Simulation summary

HSE06 predicts that Gd3ScO in No. 221 (under an applied pressure of 3 GPa) (remark: not the ground state) has a lowest q = 0 optical phonon frequency ν_opt (minus sign if imaginary) of 95.84 cm-1.